First-principles data

GaP, (11-20) film, about 8 Å thick, with N for the outermost P / GGA-PBEsol / CBM depth below vacuum 4.31 eV
Janus SnSSe [P3m1], sheet, 2 layers / RPBE+D3 (remark: doubtful) / CBM depth below vacuum 4.89 eV
(0001) β-Si3N4 surface, 4.4 Å film / GGA-PBEsol / CBM depth below vacuum 4.63 eV [observed: Si3N4 (amorphous): electron affinity 2 eV]
(11-20) ZnPtAs2 surface [R3m], 4.1 Å film / GGA-PBE / CBM depth below vacuum 4.28 eV